Crystal  Space group  Theory  Remark  Total magnetic moment per atom [μB/atom]
Ba2UO2Br2F4  C2/m  r2SCAN meta-GGA  -  0.00
Ba2SrBiP  P-6m2  r²SCANh  -  0.00
LiAu5  Cmmm  r2SCAN meta-GGA  -  0.00
Zr3Nb2Si3C  Ama2  r2SCAN meta-GGA  -  0.00
Cs2Mo3O10  C2/c  r2SCAN meta-GGA  -  0.00
Ti4InC3  R-3m  r2SCAN meta-GGA  -  0.00
BaSn2OF4  I4/mmm  r²SCAN+rVV10  -  0.00
VNiPt  Imm2  r2SCAN meta-GGA  -  0.00
Ba2CuS2Br2  I4/mmm  r²SCAN+rVV10  -  0.00
Li3BiBr6  R3  r2SCAN meta-GGA  -  0.00
ordered Na2W0.5Mo1.5O7  P2_1  r2SCAN meta-GGA  -  0.00
cubic BaSnO3  Pm-3m  HSE06 hybrid DFT  -  0.00
Rb2Pd3Se4  Fmmm  r²SCAN+rVV10  -  0.00
Mg2PdGa3  Cmcm  r2SCAN meta-GGA  -  0.00
LiVO3  C2/m  r²SCAN+rVV10  -  0.00
Lu2GeC  P6_3/mmc  r²SCAN+rVV10  -  0.00
SrGeP2S6  P21  r²SCAN+rVV10  -  0.00
HgO  C2/c  rev-vdW-DF2  -  0.00
SrAu2GeSe4  I222  r²SCAN+rVV10  -  0.00
mullite-type Bi2Al4O9  -  r2SCAN meta-GGA  -  0.00
In2Pb4Sn  R-3m  r²SCAN+rVV10  -  0.00
IrSn3As3  Cm  r²SCAN+rVV10  -  0.00
YI  R-3m  r²SCAN+rVV10  the magnetic order is undecided  0.42
NaSi2P5  C2/m  r²SCAN+rVV10  -  0.00